Calculated properties

K2AtBr5 (P-1) / r2SCAN+rVV10 / formation energy -1.03 eV per atom
Zr4RhIr (I422) / r2SCAN / mean Bader charge (Zr) 1.09 e / mean Bader charge (Rh) -1.96 e / mean Bader charge (Ir) -2.42 e
CaLaMgZn (P4mm) / r2SCAN / volume 28.5 Å³ per atom
GaPaI6 (C2/m) / r2SCAN+rVV10 / nearest neighbours (Pa–I) 2.93 Å / nearest neighbours (Ga–I) 3.14 Å
Fe4Zn (Fmmm) / r2SCAN with spin–orbit coupling / spin magnetisation 2.05 T
Ag3UI2Br6 (C2/m) / r2SCAN+U / energy above hull 31 meV/atom / density 5.34 g/cm³
Y2Ni7Al12 (P-6) / r2SCAN / formation energy -0.60 eV per atom
Ta5Si (Cmmm) / r2SCAN / formation energy -0.16 eV per atom [experimental value: Ta5Si (phase not stated): formation enthalpy -135 kJ/mol (298 K)]